Simulation summary

At the r2SCAN level, AgAu$_{6}$Ga (space group No. 123) shows an abs. cross section per particle volume (small sphere in water, 400–700 nm) of 26 μm²/μm³ and an abs. cross section per particle volume (small sphere in water, 700–1350 nm) of 1.8 μm²/μm³. According to r²SCAN+U, LaO$_{5}$Pu (space group No. 15) has an average QTAIM atomic volume of La of 19.2 Å^3, an average QTAIM atomic volume of Pu of 13.3 Å^3 and an average QTAIM atomic volume of O of 17.0 Å^3. According to r2SCAN, OsSbTe (space group No. 14) has an energy offset between the first and second valence bands of 0.14 eV. At the r²SCAN+rVV10 level, NiTe$_{2}$Ti (space group No. 64) shows an unsigned quadrupole coupling constant (QCC) of Ti of 23.9 MHz and a highest-frequency Ti NQR line of 5.09 MHz. According to r2SCAN, Ag$_{5}$Au$_{5}$Zn$_{2}$ (space group No. 12) has an E$_{f}$ of -0.10 eV per atom. According to r²SCAN+rVV10, Cs1 Ga1 Sb2 (space group C2/c, no. 15) has a centroid of the occupied Sb 5s PDOS (E$_{VBM}$ = 0) of -9.11 eV, a 5p orbital population per Sb atom (occupied states) of 3.5 and a centroid of the occupied Sb 5p PDOS (E$_{VBM}$ = 0) of -2.48 eV. According to r2SCAN, Pd$_{2}$Sn$_{4}$Sr (space group No. 62) has a plasma frequency ω$_{p}$ of 3.34 eV, an rms Fermi velocity ⟨v_F²⟩^(1/2) of 4.96 ×10⁵ m/s, a ρλ of 23.8 ×10⁻¹⁶ Ω m², an ω$_{p}$,min of 2.83 eV, an ω$_{p}$,max of 4.05 eV and a product of bulk resistivity and mean free path (ρ$_{0λ}$) along the optimal axis of 17.3 ×10⁻¹⁶ Ω m². At the r2SCAN level, TiFeRuSn (space group F-43m) shows a pressure coefficient of the band gap dE_g/dP of 23.3 meV/GPa, a calculated ∂E$_{g}$/∂(ln V) of -4.12 eV, a calculated dE_g^dir/d ln V of -1.76 eV, a d ln M/d ln V of 8.34 and a B of 177 GPa. At the r²SCAN+U level, GeMoO$_{6}$Zr (space group No. 102) shows a largest sphere-integrated spin magnetic moment of 1.12 μ_B and an energy of the lowest competing magnetic order relative to the lowest altermagnetic order of -10 meV per magnetic atom. At the r2SCAN level, Mo$_{4}$Na$_{5}$O$_{16}$Y (space group No. 88) shows a density-of-states mass of conduction electrons of 4.4 mₑ, a N$_{C}$ (300 K) of 2.3e+20 cm^-3, a spacing of the two lowest CBs of 0.02 eV, a m$_{h}$* of 12 mₑ, a m*$_{DOS}$,h of 13 mₑ and a 300 K effective density of valence-band states N$_{V}$ of 1.1e+21 cm^-3. At the r2SCAN level, NiPt$_{6}$Sn (space group No. 123) shows a ρ × λ (worst axis) of 15.0 ×10⁻¹⁶ Ω m². At the r2SCAN level, the 237Np Mössbauer spectrum of NpO3 (space group I4/mcm) shows a neptunium isomer shift referenced to NpAl$_{2}$ of -55 mm/s. At the r2SCAN level, Ti3Nb2MoB4 (space group Amm2) shows an abs. cross section per particle volume (small sphere in water, 400–700 nm) of 12 μm²/μm³ and an abs. cross section per particle volume (small sphere in water, 700–1350 nm) of 4.9 μm²/μm³. At the r²SCAN+SOC level, Bi4ZnO9 (space group P2/c) shows a magnitude of the valence-band spin splitting of 0.00 meV, a coefficient α of the SOC-induced valence-band spin splitting of 0.00 eV Å, a conduction-band spin splitting of 0.00 meV and a conduction-band spin-splitting coefficient α of 0.00 eV Å. At the r2SCAN level, CuIrTi (space group No. 63) shows an interband part of Im ε(ω) at a photon energy of 3 eV of 24 and an interband part of Im ε(ω) at a photon energy of 5 eV of 9.7. At the r²SCAN+rVV10 level, Bi$_{8}$K$_{2}$Se$_{13}$ (space group No. 12) shows a 3p orbital population per K atom (occupied states) of 6.0, a centroid of the occupied K 3p PDOS (E$_{VBM}$ = 0) of -13.50 eV, a 6s orbital population per Bi atom (occupied states) of 2.0, a centroid of the occupied Bi 6s PDOS (E$_{VBM}$ = 0) of -10.06 eV, a 6p orbital population per Bi atom (occupied states) of 2.3 and a 4p orbital population per Se atom (occupied states) of 4.6. According to r2SCAN, InMgSr (space group No. 12) has a shortest Mg–In distance of 2.95 Å and a shortest Sr–In distance of 3.52 Å. At the r2SCAN level, Ga$_{2}$NiRhY (space group No. 129) shows a real part ε$_{1}$ of the complex permittivity for 633 nm light of -6.9 and an ε$_{2}$ at 633 nm of 18. At the r2SCAN level, BiF$_{6}$Mg (space group No. 163) shows a ⟨q$_{Bader}$⟩(Bi) of 2.60 e, a ⟨q$_{Bader}$⟩(Mg) of 1.80 e and a ⟨q$_{Bader}$⟩(F) of -0.73 e. According to r2SCAN, Al$_{8}$Ni$_{3}$Zn$_{2}$ (space group No. 65) has a reflectance at 450 nm of 55 %, a reflectance at 550 nm of 54 %, a reflectance at 633 nm of 49 % and a reflectance at 650 nm of 49 %. According to r²SCAN+rVV10, C20H22Mo2N2O8 (space group P-1) has an unsigned quadrupole coupling constant (QCC) of Mo of 2.94 MHz and a highest-frequency Mo NQR line of 0.863 MHz. According to r2SCAN, Ag$_{2}$MgY$_{2}$ (space group No. 127) has an interband part of Im ε(ω) at a photon energy of 0.5 eV of 65, an interband part of Im ε(ω) at a photon energy of 0.75 eV of 43, an interband part of Im ε(ω) at a photon energy of 1 eV of 34, an interband part of Im ε(ω) at a photon energy of 1.25 eV of 24, an interband part of Im ε(ω) at a photon energy of 1.5 eV of 14 and an interband part of Im ε(ω) at a photon energy of 2 eV of 12. At the r²SCAN+rVV10 level, Br$_{3}$ClH$_{2}$Pu$_{2}$ (space group No. 156) shows an E$_{f}$ of -1.63 eV per atom. At the r2SCAN level, Al$_{2}$PdPt$_{2}$ (space group No. 127) shows a DOS(E$_{F}$) of 0.33 per eV per atom.